Q: What does r²SCAN give for an In atom (neighbours O at 2.07, 2.12, 2.19, 2.23 and 2.35 Å; H at 1.91 Å; nearest metal Zn at 2.96 Å; 1.91 Å from the defect) at interstitial H (charge 0; as H on metal; nearest metals Zn at 1.7 Å, In at 1.9 Å, Ga at 2.8 Å, Zn at 2.8 Å and In at 2.9 Å) in non-crystalline InGaZnO4 (remark: a learned potential made the glass; the structure isn't a minimum in HSE06; this method's Ga and In couplings were 30 to 70% too small in two measured radicals; the isotropic part lacks core polarization; this form is never the stable one in HSE06)?
A: The isotropic ¹¹⁵In HFCC is -88.0 MHz, the principal ¹¹⁵In hyperfine coupling constant of least magnitude is -48.0 MHz, the A_mid(¹¹⁵In) (hyperfine principal value of intermediate magnitude) is -103 MHz and the largest-magnitude principal value of the ¹¹⁵In hyperfine tensor is -112 MHz.